a shorted capacitor of tetragonal (P4mm) PbTiO3 (001) between Pt(001) electrodes (17 cation planes thick, ending in TiO2, at -3% biaxial strain, fcc Pt strained to fit the film, abrupt single-domain model) was studied in r²SCAN+rVV10 (remark: not checked against measurements), where its out-of-plane electric field in the film (negative if it opposes the polarization) equals 0.5 MV/cm.
Within PBEsol on r²SCAN+rVV10 geometries, (001)-oriented polar orthorhombic Hf0.5Zr0.5O2 (space group Pca2_1) between short-circuited (110)-oriented molybdenum electrodes (8 cation planes thick, ordered alloy, bcc Mo strained to fit the film, abrupt single-domain model, polarization counted from cubic fluorite, with Ta in place of all the outermost cations and 1/2 O added for each outermost cation at its top interface, polarized away from the top interface) (remark: not checked against measurements) is found to have an out-of-plane electric field in the film (negative if it opposes the polarization) of -2.9 MV/cm.
a short-circuited RhAl(001)/Al0.67Sc0.33N(0001)/RhAl(001) capacitor with a wurtzite film and Rh-terminated electrodes (8-cation-layer monodomain film, minority cations ordered in zigzag chains, sharp interfaces, CsCl-structure RhAl electrodes strained to the film lattice) was studied in r²SCAN+rVV10 (remark: not checked against measurements; the electrode is strained by up to 5.3%), where its out-of-plane electric field in the film (negative if it opposes the polarization) equals -5.4 MV/cm.
a short-circuited Al(111)/wurtzite Al0.67Sc0.33N(0001)/Al(111) capacitor (single-domain ordered-alloy slab with 16 cation planes, minority cations forming zigzag chains, fcc aluminum strained to fit the slab, atomically abrupt interfaces) was studied in RPBE on r²SCAN+rVV10 geometries (remark: not checked against measurements; an electrode reconstructed), where its out-of-plane electric field in the film (negative if it opposes the polarization) equals 0.5 MV/cm.
Within TASK on r²SCAN+rVV10 geometries, the short-circuited Ir/BaTiO3/Ir heterostructure (tetragonal P4mm film, all layers (001)-oriented) (16 cation planes thick, ending in TiO2 below and BaO above, fcc Ir strained to fit the film, abrupt single-domain model, polarized toward the top interface) (remark: not checked against measurements) is found to have an out-of-plane electric field in the film (negative if it opposes the polarization) of 1.9 MV/cm.
the short-circuited CoSi2/o-HfO2/CoSi2 heterostructure (polar Pca2_1 phase, Si-terminated electrodes, all layers (001)-oriented) (monodomain ferroelectric 8 cation layers thick, CoSi2 (CaF2 structure) constrained to its in-plane lattice, abrupt interfaces, polarization with respect to Fm-3m fluorite) was studied in PBEsol in Quantum ESPRESSO on r²SCAN+rVV10 geometries (remark: not checked against measurements; the electrode is strained by up to 5.6%), where its out-of-plane electric field in the film (negative if it opposes the polarization) equals -0.5 MV/cm.
a shorted capacitor of tetragonal (P4mm) BaTiO3 (001) between SrO-ended SrRuO3(001) electrodes (17 cation planes thick, ending in TiO2, cubic perovskite SrRuO3 strained to fit the film, abrupt single-domain model, with Zr in place of all the outermost cations at its top interface, polarized toward the top interface) was studied in RPBE on r²SCAN+rVV10 geometries (remark: not checked against measurements), where its out-of-plane electric field in the film (negative if it opposes the polarization) equals -1.7 MV/cm.
a short-circuited MoN(0001)/ZrO2(111)/MoN(0001) capacitor with a polar Pca2_1 film and Mo-terminated electrodes (single-domain film of 6 cation layers, sharp interfaces, MoN (NiAs structure) strained to the film lattice, P relative to cubic fluorite) was studied in r²SCAN+rVV10 (remark: not checked against measurements; the film became distorted at an interface), where its out-of-plane electric field in the film (negative if it opposes the polarization) equals -1.4 MV/cm.
Within LDA on r²SCAN+rVV10 geometries, a short-circuited CoSi2(001)/AlN(0001)/CoSi2(001) capacitor with a wurtzite film and Si-terminated electrodes (8 cation monolayers, fluorite-structured CoSi2 epitaxially strained to the film, atomically sharp interfaces, single domain) (remark: not checked against measurements; an electrode reconstructed) is found to have an out-of-plane electric field in the film (negative if it opposes the polarization) of 6.0 MV/cm.
(001)-oriented polar orthorhombic HfO2 (space group Pca2_1) between short-circuited (110)-oriented tantalum electrodes (8-cation-plane slab, tantalum in the bcc structure strained in plane to fit the ferroelectric, abrupt interfaces, no domain walls, polarization taken relative to the cubic CaF2-type phase) was studied in LDA on r²SCAN+rVV10 geometries (remark: not checked against measurements), where its out-of-plane electric field in the film (negative if it opposes the polarization) equals 2.6 MV/cm.
a shorted capacitor of polar (Pca21) Hf0.5Zr0.5O2 (001) between W(110) electrodes (8 cation planes thick, ordered alloy, bcc W strained to fit the film, abrupt single-domain model, polarization counted from cubic fluorite, with Nb in place of all the outermost cations and 1/2 O added for each outermost cation at its top interface, polarized toward the top interface) was studied in r²SCAN+rVV10 (remark: not checked against measurements), where its out-of-plane electric field in the film (negative if it opposes the polarization) equals -0.2 MV/cm.
Within RPBE on r²SCAN+rVV10 geometries, a shorted capacitor of (0001)-oriented wurtzite-type AlN with (001)-oriented, SrO-terminated SrNbO3 electrodes (8 cation layers thick, cubic perovskite SrNbO3 strained to match the film, single domain with abrupt interfaces) (remark: not checked against measurements; the electrode is strained by up to 5.7%; an electrode reconstructed; sensitive to spin) is found to have an out-of-plane electric field in the film (negative if it opposes the polarization) of -16.8 MV/cm.
Within PBEsol on r²SCAN+rVV10 geometries, a BaTiO3(001) thin-film capacitor (polar tetragonal P4mm phase) with O-terminated RuO2(110) electrodes at zero bias (short circuit) (11 cation planes thick, ending in BaO, rutile RuO2 strained to fit the film, single domain) (remark: not checked against measurements; an interface reacted; sensitive to spin) is found to have an out-of-plane electric field in the film (negative if it opposes the polarization) of -0.3 MV/cm.
the short-circuited CoSi2/o-Hf0.5Zr0.5O2/CoSi2 heterostructure (polar Pca2_1 phase, Co-terminated electrodes, all layers (001)-oriented) (thickness 8 cation planes, ordered alloy, CoSi2 (fluorite structure) strained to the film, abrupt single-domain model, P relative to cubic fluorite) was studied in PBEsol in Quantum ESPRESSO on r²SCAN+rVV10 geometries (remark: not checked against measurements; the electrode is strained by up to 5.1%), where its out-of-plane electric field in the film (negative if it opposes the polarization) equals 6.2 MV/cm.
Within r²SCAN+rVV10, a short-circuited TiN(111)/AlN(0001)/TiN(111) capacitor with a wurtzite film and Ti-terminated electrodes (monodomain ferroelectric 6 cation layers thick, rocksalt-structured TiN strained to be commensurate with it, sharp interfaces) (remark: not checked against measurements; the film is so thin that its interfaces distort its middle; sensitive to spin) is found to have an out-of-plane electric field in the film (negative if it opposes the polarization) of 2.5 MV/cm.
a shorted capacitor of wurtzite AlN (0001) between SrO-ended SrRuO3(001) electrodes (8 cation planes thick, cubic perovskite SrRuO3 strained to fit the film, abrupt single-domain model) was studied in r²SCAN+rVV10 (remark: not checked against measurements; an electrode reconstructed; carriers spilled into the film in r2SCAN+rVV10, so barriers and fields reflect a pinned band edge, not the interface), where its out-of-plane electric field in the film (negative if it opposes the polarization) equals -29.2 MV/cm.
Within TASK on r²SCAN+rVV10 geometries, a short-circuited Pd(111)/wurtzite AlN(0001)/Pd(111) capacitor (ferroelectric: 8 cation layers, single domain, electrodes: FCC Pd strained to the ferroelectric, interfaces: abrupt) (remark: not checked against measurements) is found to have an out-of-plane electric field in the film (negative if it opposes the polarization) of -2.5 MV/cm.
Within r²SCAN+rVV10, a tetragonal PbTiO3(001) film (space group P4mm) between two short-circuited RuO2-terminated SrRuO3(001) electrodes (9 cation-containing layers, PbO facing the electrodes, cubic SrRuO3 perovskite strained into registry with the film, atomically abrupt, monodomain) (remark: not checked against measurements; the film is so thin that its interfaces distort its middle) is found to have an out-of-plane electric field in the film (negative if it opposes the polarization) of -3.8 MV/cm.
a short-circuited Pt(111)/wurtzite Al0.67Sc0.33N(0001)/Pt(111) capacitor (8 cation planes thick, ordered alloy with zigzag chains of the rarer cation, fcc Pt strained to fit the film, abrupt single-domain model, with 1/3 H added for each outermost cation at its top interface, polarized away from the top interface) was studied in LDA on r²SCAN+rVV10 geometries (remark: not checked against measurements), where its out-of-plane electric field in the film (negative if it opposes the polarization) equals 0.7 MV/cm.
a short-circuited MoN(0001)/HfO2(111)/MoN(0001) capacitor with a polar Pca2_1 film and Mo-terminated electrodes (single-domain film of 6 cation layers, sharp interfaces, MoN (NiAs structure) strained to the film lattice, P relative to cubic fluorite) was studied in PBEsol on r²SCAN+rVV10 geometries (remark: not checked against measurements; the electrode is strained by up to 5.9%), where its out-of-plane electric field in the film (negative if it opposes the polarization) equals -0.7 MV/cm.
Within LDA on r²SCAN+rVV10 geometries, (111)-oriented polar orthorhombic Hf0.5Zr0.5O2 (space group Pca2_1) between short-circuited (0001)-oriented ruthenium electrodes (film thickness 6 cation planes, ordered cation arrangement, misfit strain taken up by hcp Ru, sharp interfaces, no domain walls, P measured from cubic fluorite, F-rich upper interface (+1/2 per outermost cation), P toward the lower interface) (remark: not checked against measurements) is found to have an out-of-plane electric field in the film (negative if it opposes the polarization) of 1.7 MV/cm.
a shorted capacitor of wurtzite AlN (0001) between Hf-ended HfN(111) electrodes (8 cation planes thick, rock-salt HfN strained to fit the film, abrupt single-domain model) was studied in self-consistent HSE06 on r²SCAN+rVV10 geometries (remark: not checked against measurements; a hybrid is unreliable in the metal), where its out-of-plane electric field in the film (negative if it opposes the polarization) equals 9.9 MV/cm.
a Pca2_1 Hf0.5Zr0.5O2(001) ferroelectric capacitor with VN(110) top and bottom electrodes in short circuit (8 cation planes thick, ordered alloy, rock-salt VN strained to fit the film, single domain, polarization counted from cubic fluorite) was studied in PBEsol on r²SCAN+rVV10 geometries (remark: not checked against measurements; the electrode is strained by up to 6.4%; an electrode reconstructed; an interface reacted), where its out-of-plane electric field in the film (negative if it opposes the polarization) equals -1.6 MV/cm.
a short-circuited VN(111)/Al0.67Sc0.33N(0001)/VN(111) capacitor with a wurtzite film and N-terminated electrodes (monodomain ordered-alloy ferroelectric (zigzag minority-cation chains) 8 cation layers thick, B1 VN constrained to its in-plane lattice, abrupt interfaces) was studied in PBEsol on r²SCAN+rVV10 geometries (remark: not checked against measurements; an electrode reconstructed; sensitive to spin), where its out-of-plane electric field in the film (negative if it opposes the polarization) equals -0.2 MV/cm.